Calculations on Bi$_3$InS$_6$ [R3m, no. 160] (1.5 GPa) with LDA yield a volume of 23.1 Å³/atom.

With r2SCAN, we obtain for ZnCd$_5$O$_6$ [P31m, no. 157] a volume of 15.6 Å³/atom.